Simulation summary

LiYS2 (P3m1) by DFT (r2SCAN) -> formation enthalpy -2.13 eV/atom